{"formula": "Si(100)-2×1 surface saturated with H–Si–Si–OH dimers, all oriented the same way within a row", "case": "surface Si atom (bonded to O and 2 Si, and to O of the adsorbate; 1.4 Å below the adsorbate-free surface's top heavy atom) beside reacted HCHO (inserted into a surface Si-Si bond), coverage 0.85 × 10¹⁴ cm⁻²", "xc": "r²SCAN on r²SCAN+rVV10 geometries", "remark": "the surface is metastable, as it has a lower form; other products may be lower", "Bader effective charge of silicon in the ground state [e]": 1.62, "QTAIM charge of Si in the presence of the core hole, including the hole's charge [e]": 0.88}
{"formula": "(101)-oriented α-cristobalite SiO₂ with surface concentrations of 2.4 × 10¹⁴ OSi(CH3)3/cm² and 2.4 × 10¹⁴ OH/cm²", "case": "Si atom (in a molecule with no bond to the surface; bonded to 3 O and C) of intact adsorbed SiPh(OMe)3, coverage 0.61 × 10¹⁴ cm⁻²", "xc": "r²SCAN on r²SCAN+rVV10 geometries", "remark": "one of several forms of this termination", "Bader effective charge of silicon in the ground state [e]": 3.10, "QTAIM charge of Si in the presence of the core hole, including the hole's charge [e]": 2.98, "gain in QTAIM electron population of the adsorbate due to the core hole (exaggerates the charge transfer)": 0.06}
{"formula": "bare Si0.5Ge0.5(100), with buckled dimers (p(2×2))", "case": "surface Si atom (bonded to H, 2 Si and Ge; 0.7 Å below the adsorbate-free surface's top heavy atom) beside intact adsorbed SiHMe3, coverage 0.82 per nm²", "xc": "r²SCAN on r²SCAN+rVV10 geometries", "remark": "one random arrangement of the alloy", "Bader effective charge of silicon in the ground state [e]": 0.11, "QTAIM charge of Si in the presence of the core hole, including the hole's charge [e]": -0.69}
{"formula": "4H-SiC", "case": "carbon-site sulfur adjacent to carbon-site sulfur, 4H phase, 0 charge state, occupying two C sites, one coordinated by 4 Si at 1.89 Å and the other by 4 Si at 1.88–1.90 Å", "xc": "r2SCAN", "Bader charge of one Si atom 1.8 Å from the defect center [e]": 1.91, "partial charge q from Bader analysis of one Si atom 2.6 Å away from the defect center, the lower in signed value of 2 types there [e]": 1.99, "average Bader charge of 2 Si atoms 2.6 Å from the defect center (higher-valued of 2 types at that distance) [e]": 2.72, "average partial charge from Bader analysis of 2 carbon atoms 2.7 Å away from the defect center [e]": -2.79, "average partial charge from Bader analysis of 2 carbon atoms 2.8 Å away from the defect center [e]": -2.80, "average partial charge from Bader analysis of 2 silicon atoms 3.2 Å away from the defect center [e]": 2.71}